1. CGe4Si3 in Cm: LDA electronic density of states near the Fermi level (within about 0.2 eV) 0.117 states/eV per atom